With r²SCAN+rVV10, we obtain for a free-standing Hf0.5Zr0.5O2 slab (parent phase: polar orthorhombic Pca21, orientation: (100), cation layers: 6) (polar axis c, Hf and Zr in alternate planes, 1×2 cell, bare, doped with 1 N for O and 1 F for O per 51 Å² cell, dopants in the second cation layer at the face with the lower vacuum level before doping) (remark: not checked against measurements; the doped film is only metastable) a mean count of cations coordinating F of 2, an average length of the bonds formed by fluorine of 2.160 Å, an average net Bader charge per F atom of -0.81 e, a mean count of cations coordinating N of 4, an average length of the bonds formed by nitrogen of 2.140 Å and an average net Bader charge per N atom of -1.66 e.
With r²SCAN+rVV10, we obtain for a free-standing ZrO2 slab (parent phase: polar orthorhombic Pca21, orientation: (100), cation layers: 6) (polar axis c, 1×2 cell, bare, doped with 1 N for O and 1 F for O per 51 Å² cell, dopants in the middle layers) (remark: not checked against measurements; the doped film is only metastable) a mean count of cations coordinating F of 3, an average length of the bonds formed by fluorine of 2.250 Å, an average net Bader charge per F atom of -0.82 e, a mean count of cations coordinating N of 4, an average length of the bonds formed by nitrogen of 2.160 Å and an average net Bader charge per N atom of -1.68 e.